Computed values

Within RPBE//rev-vdW-DF2, bond cleavage in Mo(NH)Br* yielding Mo(NH)* and Br* on the Mo/N-terminated (001) facet of β-phase Mo$_{2}$N (remark: this method puts whole depositions too far uphill; the program warned about an electronic state) is found to have a reaction energy relative to isolated adsorbed species, without coadsorbate interactions of 0.79 eV.

Within PBEsol on HSE06 geometries, the model's 26 Si atoms bonded to four O in the amorphous SiO2 in a stack of SiO$_{2}$ on (001)-oriented Si with 1.5% compressive biaxial strain applied (remark: atoms' shifts narrowly missed their lab check; one small model of the interface; the frozen core made Si's shifts 12% too large in test molecules; includes this model's interface dipole) is found to have a ⟨ΔE$_{B}$⟩ of Si 2p (initial state, zero at the mean line inside the Si) of 1.56 eV, a lowest value of the initial-state Si 2p core-level shift (CLS) with the mean line inside the Si taken as zero of 1.09 eV and a maximum initial-state Si 2p core-level shift relative to the mean line inside the Si of 1.84 eV.

Within r²SCAN, an O atom (neighbours Zn at 1.96 Å (which has 4 O), Zn at 2.01 Å (4 O), In at 2.10 Å (5 O), In at 2.23 Å (5 O); 2.5 Å from the defect) at interstitial H (charge 0; as H on metal; nearest metals Zn at 1.8 Å, Zn at 2.0 Å, In at 2.4 Å, Zn at 2.6 Å and In at 3.0 Å) in amorphous multicomponent oxide with In, Ga and Zn cations in a mole ratio of 1:1:4 (remark: a learned potential made the glass; the structure isn't a minimum in HSE06; this form is never the stable one in HSE06) is found to have a ¹⁷O Fermi contact term of -22.8 MHz, a ¹⁷O hyperfine principal value (smallest in magnitude) of -11.2 MHz, a ¹⁷O hyperfine principal value (intermediate in magnitude) of -11.5 MHz and a largest-magnitude ¹⁷O A-tensor principal component of -45.6 MHz.

co-substituted orthorhombic Hf$_{0.5}$Zr$_{0.5}$O$_{2}$ (space group Pbcn, No. 60) with 6.25% Ta occupancy of the cation sites and 3.12% N occupancy of the anion sites (stress-free, one quasi-random Hf15Zr15Ta2O62N2 cell) was studied in r2SCAN+rVV10 (remark: not checked against measurements), where its computed energy band gap (counting any defect levels) equals 4.18 eV.

Within r2SCAN+rVV10, t-ZrO$_{2}$ (space group P42/nmc) co-doped with 12.5% Y and 6.25% Ge on cation sites plus 3.12% compensating V_O per O site (stress-free, one quasi-random Zr26Y4Ge2O62 cell) is found to have an ECN(Y) of 7.2, an average bond length of Y of 2.297 Å, an ECN(Zr) of 6.7, an average bond length of Zr of 2.153 Å, an ECN(Ge) of 4.0 and an average bond length of Ge of 1.780 Å.

The reaction thiophene → C4H3S* + H* (by C-H scission) on bare Cu(111) (0.88 nm² cell, gas at 10 Pa) was studied in transition-state theory on optB88-vdW//r2SCAN+rVV10 (remark: r2SCAN+rVV10 missed its lab check on sticking probabilities; assumes that the H is carried off), where its log10 of the net rate per site in s⁻¹ at 150 °C, for this reaction in the absence of competing ones equals -8.1, its log10 of the net rate per site in s⁻¹ at 250 °C, for this reaction in the absence of competing ones equals -6.4, its log10 of the net rate per site in s⁻¹ at 350 °C, for this reaction in the absence of competing ones equals -5.2 and its log10 of the net rate per site in s⁻¹ at 450 °C, for this reaction in the absence of competing ones equals -4.3.

Within r2SCAN+rVV10, the reaction Si-H + H2O → Si-OH + H2 of one molecule with one Si-H bond in hydrogenated amorphous silicon carbonitride (SiCN:H) with 21% H (modelled as Si46N32C26H28) (at one 1.49 Å bond picked as typical, with the attacked Si bonded to 1 H, 1 N and 2 C, and the leaving H to 1 Si) (remark: the glass is a bond-switching model; this glass's gap and easiest reactions may be those of defects) is found to have a zero-point correction to E$_{TS}$, with the free gas and the empty glass as reference of -0.03 eV.

a free-standing (-111) film of 6 cation layers cut from monoclinic (P21/c) HfO2 (bare, doped with 1 Ti for Hf per 44 Å² cell, dopants in the outermost cation layer) was studied in r2SCAN+rVV10 (remark: this method missed its lab check), where its energy change on moving Ti from the slab centre to this site (negative if favourable) equals -0.275 eV per Ti.